BaRh2Zn [R-3m] by PET-OMAD-S (machine-learned potential) => G_Hill 29.58 GPa, Hill-averaged Young's modulus 78.02 GPa, elastic stiffness coefficient c11 181.6 GPa, elastic stiffness coefficient c12 76.62 GPa, elastic stiffness coefficient c13 15.25 GPa, elastic stiffness coefficient c33 110.7 GPa
W2FeB2 [Immm] by PET-OMAD-S (machine-learned potential) => G_Hill 187.3 GPa, Hill-averaged Young's modulus 470.8 GPa, polycrystalline Poisson's ratio ν (Hill average) 0.257, isotropic aggregate V_P 6.263 km/s, transverse acoustic velocity v_T in polycrystalline form 3.581 km/s, Debye temperature from elastic constants 547.6 K
MgHgBe2Te4 [P3m1] by PET-MAD-S 1.6 (machine-learned potential) => G_Hill 20.39 GPa, Hill-averaged Young's modulus 52.98 GPa, elastic stiffness coefficient c11 68.11 GPa, elastic stiffness coefficient c12 28.66 GPa, elastic stiffness coefficient c13 25.84 GPa, elastic stiffness coefficient c33 104.0 GPa
Hf4Mo [I4/m] by MACE-MPA-0 (machine-learned potential) => G_Hill 33.01 GPa, Hill-averaged Young's modulus 90.80 GPa, elastic stiffness coefficient c11 172.1 GPa, elastic stiffness coefficient c12 89.14 GPa, elastic stiffness coefficient c13 103.6 GPa, elastic stiffness coefficient c33 156.0 GPa
Li2BaSbP [I4mm] by PET-OMat-S (machine-learned potential) (remark: doubtful: the cell is unstable against strain in DFT) => G_Hill 33.24 GPa, Hill-averaged Young's modulus 75.64 GPa, elastic stiffness coefficient c11 84.58 GPa, elastic stiffness coefficient c12 22.37 GPa, elastic stiffness coefficient c13 -1.01 GPa, elastic stiffness coefficient c33 103.6 GPa
Ag3ScIn2Te6 [C2] by SevenNet-0 (machine-learned potential) => G_Hill 9.35 GPa, Hill-averaged Young's modulus 25.84 GPa, polycrystalline Poisson's ratio ν (Hill average) 0.382, isotropic aggregate V_P 3.022 km/s, transverse acoustic velocity v_T in polycrystalline form 1.319 km/s, Debye temperature from elastic constants 135.4 K
Cs3NaSe [Pm-3m] by SOGGA => G_Hill 3.86 GPa, Hill-averaged Young's modulus 9.89 GPa, elastic stiffness coefficient c11 19.46 GPa, elastic stiffness coefficient c12 1.60 GPa, elastic stiffness coefficient c44 2.02 GPa
KAg2SbCl6 [R-3] by PET-MAD-S 1.6 (machine-learned potential) => G_Hill 5.67 GPa, Hill-averaged Young's modulus 15.08 GPa, elastic stiffness coefficient c11 28.34 GPa, elastic stiffness coefficient c12 13.77 GPa, elastic stiffness coefficient c13 9.50 GPa, elastic stiffness coefficient c33 17.19 GPa